Calculated properties

DFT (PBEsol) gives the perovskite modification of KNbO3 (epitaxial (001) film, -2% in-plane biaxial strain, P4mm symmetry) (remark: not checked against measurements) a frequency of the lowest optical mode at Γ in the 20-atom cell without LO-TO splitting of 78 1/cm and a max. optical phonon freq. at Γ (20-atom cell, no NAC) of 908 1/cm.
optB88-vdW//rev-vdW-DF2 predicts that adsorbed Ru(CO)5 on Ru(0001) with preadsorbed H at 10.1 atoms/nm² (lateral cell area: 1.59 nm²) (remark: the same calculation in rev-vdW-DF2 missed its lab check on clean surfaces; a ligand is bound by another atom than usual; an adsorbed state may be short-lived; it may split as it lands; the search may have missed a lower arrangement of the layer) has an adsorption energy E_ads (negative = bound) of -3.62 eV.
r2SCAN on r2SCAN+rVV10 geometries predicts that a free-standing (110) slab of polar orthorhombic (Pca21) ZrO2 with 8 cation layers (polar axis along c, 3 HCl adsorbed on each surface per 37 Å² cell) (remark: not checked against measurements; sensitive to the arrangement of H) has a size of the vacuum-level shift from one face to the other of 0.01 eV.
DFT (r2SCAN) predicts that a Zn atom (neighbours O at 1.95, 1.95, 2.01 and 2.01 Å; nearest metal Zn at 2.96 Å; 4.18 Å from the defect) at interstitial H (charge 0; as H on metal; nearest metals Zn at 1.8 Å, Ga at 3.1 Å, Zn at 3.2 Å, In at 3.2 Å and In at 3.3 Å) in a-InGaZnO4 at a low density of 5.24 g/cm³ (remark: a learned potential made the glass; this form is never the stable one in HSE06) has a s contribution to the local spin moment in the PAW sphere of 0.001 electrons, a p component of the local spin magnetization in the PAW sphere of 0.006 electrons and a d-projected spin population within the atomic PAW sphere of 0.006 electrons.
HSE06 on r2SCAN geometries predicts that an O atom (bonded to 3 Ga; 3.04 Å from the defect) at an O vacancy (charge +2; the missing O was bonded to 4 Ga; nearest metals Ga at 1.9 Å, Ga at 2.1 Å, Ga at 2.4 Å, Ga at 2.6 Å and Ga at 3.1 Å) in a-Ga2O3 (remark: such values missed their lab check; a learned potential made the glass) has a ¹⁷O quadrupolar coupling constant C_Q of 5.96 MHz.
binary-encounter-Bethe (BEB) theory on Hartree-Fock orbitals with an ωB97M-V threshold gives gaseous TiF4(NH3) (name: amminetetrafluorotitanium) (remark: not checked against measurements; Hartree-Fock's electronic state may differ from DFT's) a peak total electron-impact ionisation cross-section of 9.02 Å² and an incident electron energy at maximum ionization cross section of 116 eV.
DFT (PBEsol) predicts that the Σ17 (410)[001] symmetric tilt grain boundary in rutile SnO2 (remark: not checked against measurements; a lower structure may exist; may depend on the cell's size) has a separation work of 1.36 J/m².
ωB97M-V/C-PCM//B3LYP-D4 with no outer waters and a literature proton hydration energy predicts that the aqueous half-reaction [Cu(C6H4NO2)(H2O)4]⁺ + e⁻ ⇌ [Cu(C6H4NO2)(H2O)] + 3 H2O (ligand, in any protonation state: picolinate) (remark: the same calculation in ωB97M-V/SMD missed its lab check; a structure keeps a stray imaginary mode) has a standard potential E° vs. SHE of 0.40 V.
rev-vdW-DF2 gives the reaction MoF* + H* → Mo* + HF* on Mo/Si-terminated tetragonal MoSi2(110) (remark: the saddle is only one stage's, and another may be higher; DFT didn't follow the whole path) a molybdenum-fluorine distance in the activated complex (bond being broken) of 4.71 angstrom, a length of the forming F-H bond in the transition state of 0.95 angstrom, a modulus of the imaginary harmonic frequency of the transition structure on a rigid slab of 24 1/cm, a Q_ads^TS (Bader, net) of -0.17 e and a ZPVE correction to the forward barrier height of 0.08 eV.
RPBE//rev-vdW-DF2 gives the surface reaction CH2CH(CH)O_ads → CH2CHO_ads + CH_ads over Ir(111) an Ea from the adsorbed reactant of 0.43 eV.
ωB97M-V/SMD//B3LYP-D4 predicts that the first transition state in the aqueous cleavage of the Si-Si bond of Si(OH)-Si under the dimer of a nine-atom cage cut from Si(100) and capped with H (a cluster model of silicon) by OH⁻ (3 further explicit waters, etchant at 1 mol/L, associative path; at this point: Si-O forms and H transfer) has a Wiberg bond index of the Si–Si bond to the leaving group of 0.94, a charge of the central Si in Knizia's intrinsic atomic orbital scheme of 0.62 e, an IAO-derived partial atomic charge on the Si being displaced of 0.20 e and a Wiberg bond order of the Si–O bond being formed of 0.13.
HSE06+rVV10 on r2SCAN+rVV10 geometries predicts that one Pd atom on a free-standing trigonal-prismatic (1H) MoSe2 monolayer lacking one Se atom in the upper face and the Se atom directly beneath it (remark: the same calculation in r2SCAN+rVV10 missed its lab check) has a maximum binding energy over all sites, relative to the free atom (positive = bound) of 3.88 eV, a transition-state energy for penetration relative to the free atom of -1.34 eV, a ΔE_min (ref. adatom on pristine sheet) of -1.81 eV and an ETS for penetration vs. adatom on the pristine sheet of 0.74 eV.
PBEsol ΔSCF on r2SCAN+rVV10 geometries gives an O atom (in C2H3O2; bonded to C, and to Hf of the surface; one of 2 alike) of reacted acetic acid (split into C2H3O2 (on Hf) and H (on O)) on hydroxylated m-HfO2(-111) with terminal and bridging OH coverages of 2.3 and 2.3 nm⁻² (adsorbate coverage of 0.76 per nm²) (remark: not checked against measurements; other products may be lower) a ΔEB(O 1s) relative to C-bonded O in AcOH gas of -1.02 eV.
ωB97X-D3(BJ) predicts that gaseous In(SH)2⁺ (singlet, cation of: bis(sulfanyl)indium) has a distance between the central In atom and a coordinating S atom of 2.280 angstrom and an angle S-In-S of 178 °.
rev-vdW-DF2//r2SCAN+rVV10 gives the reaction O-H* + Ta(NMe2)5 → O-Ta(NMe2)4* + HNMe2 (first ligand exchange) on amorphous Ta2O5 surface bearing 4.7 OH groups per nm² (lateral cell area of 1.27 nm²) (remark: r2SCAN+rVV10 missed its lab check on barriers; no saddle was found; one patch of a glass that a learned potential made; the barrier from the intact adsorbed state is unknown) an overall energy barrier including desorption (largest rise from any state to a later one) of 0.86 eV.
r2SCAN ΔSCF predicts that an In atom (neighbours O at 2.02, 2.02, 2.13, 2.15 and 2.17 Å; nearest metal Zn at 3.08 Å; 2.52 Å from the defect) at interstitial H (charge +1; as a hydroxyl; nearest metals In at 2.4 Å, In at 2.5 Å, Ga at 2.6 Å, In at 2.8 Å and In at 3.0 Å) in amorphous phase of In-Ga-Zn-O with 2:1:1 cation stoichiometry (remark: not checked against measurements; a learned potential made the glass; without the cell's charged background, about 0.2 eV higher per unit of positive charge) has an In 3d BE shift vs. mean In BE of the defect-free film of -0.13 eV.
B3LYP-D4/C-PCM with no outer waters gives [WO2(C4H3O6)(OH)(H2O)]2− in water (distorted octahedral, singlet, ligand bound by 1 alcohol O and 1 carboxyl O, protonated at alcohol O; ligand, in any protonation state: L-tartrate) a bond length from W to the ligand's alcohol O of 1.958 Å, a tungsten–carboxyl oxygen bond length of 2.186 angstrom, a shortest bond length from W to oxo of 1.742 Å, a longest bond length from W to oxo of 1.753 Å, a W–OH bond length of 1.942 angstrom and a distance between tungsten and the coordinated water oxygen of 2.406 angstrom.
PBEsol ΔSCF on r2SCAN geometries predicts that a pair made of Si at the Ga position and the N self-interstitial in alpha-GaN (charge 0, atom: Ga with 4 N at 1.84 to 1.95 Å, 2.7 Å from the defect) (remark: such values missed their lab check, which had only other elements) has a binding-energy shift of the Ga 2p photoemission peak from its position in the defect-free material of -0.43 eV.
ωB97M-V//ωB97X-D3(BJ) predicts that the gas-phase ion-pair formation e⁻ + MoO(Me-amd) → MoO⁺ + Me-amd⁻ + e⁻ (Me-amd: N,N'-dimethylacetamidinato) (remark: not checked against measurements; a ground state's spin is unsure) has a thermochemical reaction threshold ΔE(0 K) of 10.45 eV.
TASK on r2SCAN+rVV10 geometries predicts that a shorted capacitor of polar (Pca21) Hf0.5Zr0.5O2 (001) between Ta(001) electrodes (8 cation planes thick, ordered alloy, bcc Ta strained to fit the film, abrupt single-domain model, polarization counted from cubic fluorite) (remark: not checked against measurements) has an out-of-plane electric field in the film (negative when opposite to the polarization) of -2.2 MV/cm.
LAK on r2SCAN geometries gives an In atom (neighbours O at 2.01, 2.08 and 2.10 Å; nearest metal In at 3.16 Å; 1.67 Å from the defect) with the most spin in its sphere at an O vacancy (charge +1; the missing O was bonded to 3 In; nearest metals In at 1.7 Å, In at 2.2 Å, In at 2.3 Å, Ga at 3.1 Å and Zn at 3.4 Å) in amorphous phase of In-Ga-Zn-O with 2:3:1 cation stoichiometry (remark: not checked against measurements; a learned potential made the glass; the isotropic part lacks core polarization; this form is never the stable one in HSE06) an isotropic part of the ¹¹⁵In hyperfine tensor of 2880 MHz, a principal ¹¹⁵In hyperfine coupling constant of least magnitude of 2788 MHz, an A_mid(¹¹⁵In) (hyperfine principal value of intermediate magnitude) of 2795 MHz and a ¹¹⁵In hyperfine coupling tensor principal component (largest in magnitude) of 3059 MHz.
CCSD(T)//ωB97X-D3(BJ) gives the gas-phase dissociation TeCl(OiPr) → TeCl + OiPr (remark: not checked against measurements) a bond dissociation energy D_0 of 2.41 eV.
r2SCAN+rVV10 gives Ta at the In position in zinc-blende InAs a Bader charge of the Ta atom in charge state +2 of 1.58 e and a Bader charge of the Ta atom in charge state +1 of 1.46 e.
LAK on r2SCAN geometries predicts that an O atom (bonded to 3 Ga; to 3 Ga and 1 Zn without the defect; 3.94 Å from the defect) at interstitial H (charge -1; as H on metal; nearest metals Zn at 1.9 Å, In at 1.9 Å, Ga at 2.6 Å, In at 2.8 Å and Zn at 2.8 Å) in amorphous phase of In-Ga-Zn-O with 1:3:2 cation stoichiometry (remark: such values missed their lab check; a learned potential made the glass; usually not the lowest form at this charge; includes a lasting rearrangement of the glass) has a ¹⁷O quadrupolar coupling constant C_Q of 4.53 MHz.
PBEsol on HSE06 geometries gives an In vacancy defect in bixbyite In2O3 [Ia-3, #206] (charge 0, spin 1/2, on the In site with 6 O at a mean 2.19 Å, about C2 symmetry, nucleus: O with 1 O at 1.31 Å and 1 In at 2.47 Å, with the most spin, mean of 2 alike) (remark: the sign means little, as η is near 1) a ¹⁷O nuclear quadrupole coupling e²Qq/h of -13.5 MHz.
r2SCAN ΔSCF gives a pair made of substitutional C and substitutional N in diamond-cubic Ge (at the measured lattice, charge -1, atom: N with 3 Ge at 1.94 Å, part of the defect) (remark: such values missed their lab check; one k-point can split like atoms by about 0.3 eV) a N 1s core-level binding energy shift relative to substitutional N on the Ge site in charge state -1 of 0.26 eV, an initial-state N 1s binding-energy shift with respect to the N_Ge defect with charge -1 of 0.15 eV and a final-state component of the N 1s CLS (vs. N_Ge with q = -1) of 0.11 eV.
TASK on r2SCAN+rVV10 geometries gives 2H-MoSe2 (P63/mmc) with Re on 12.5% of the Mo sites (2.0×10²¹ cm⁻³) (bulk layered crystal, periodic array of neutral dopants, at the undoped r2SCAN+rVV10 lattice, no spin-orbit coupling) (remark: not checked against measurements) a mag. moment/dopant of 0.72 μB, a magnetic moment of the rhenium atom of 0.34 μB and a magnetic moment on the atoms neighboring Re of -0.02 μB.
ωB97M-V//ωB97X-D3(BJ) gives the dissociation of IrH(CO)2⁺ into IrH(CO) and CO⁺ in the gas phase (remark: not checked against measurements) an E_diss at 0 K of 8.30 eV.
r2SCAN-D4//ωB97X-D3(BJ) predicts that the gas-phase ion-pair dissociation e⁻ + PCl4 → PCl3⁺ + Cl⁻ + e⁻ (remark: not checked against measurements) has a thermochemical reaction threshold ΔE(0 K) of 7.17 eV.
hybrid DFT (HSE06) predicts that the P interstitial in zeta-Nb2O5 (remark: a lower state may be missing; an unsure finite-size correction; this method missed its lab check on levels) has a ZPL position for hole capture by a center of charge +4 of 3.16 eV, a relaxation energy for hole capture in charge state +4 of 1.14 eV, an average vibrational quantum for hole capture by a center of charge +4 of 79 meV, a Huang–Rhys factor (lower bound) for hole capture in the +4 charge state of 14.3, a classical activation barrier to radiationless hole capture at a centre of charge +4 of 0.90 eV and an emission peak energy for radiative hole capture in charge state +4 of 2.03 eV.
transition-state theory on rev-vdW-DF2//r2SCAN+rVV10 predicts that the etch step (*Si)SiCl3 → *SiCl + SiCl2(g) (SiCl2 leaving; once the site has reacted with 2 HCl) on Si(111) terminated with one H per outermost Si atom (A = 1.15 nm² per surface cell) (remark: r2SCAN+rVV10 missed its lab check on barriers; its electronic state is in doubt) has a log10 of the barrier-crossing rate constant in s⁻¹ at 25 °C of -12.9, a log10 of the barrier-crossing rate constant in s⁻¹ at 250 °C of -1.7 and a log10 of the barrier-crossing rate constant in s⁻¹ at 600 °C of 4.3.
r2SCAN ΔSCF on r2SCAN+rVV10 geometries gives a C atom (bonded to 3 H and C) of intact adsorbed BuSH on clean (111) surface of copper (adsorbate coverage of 1.14 per nm²) (remark: not checked against measurements; the hole is probably overscreened in this small cell) a core-level C 1s binding-energy shift (relative to C bonded to 3 H and C in gaseous BuSH, after adding the adsorbate-free surface's work function) of -0.96 eV and a final-state (screening) part of the C 1s shift (relative to C bonded to 3 H and C in gaseous BuSH, after adding the adsorbate-free surface's work function) of -1.81 eV.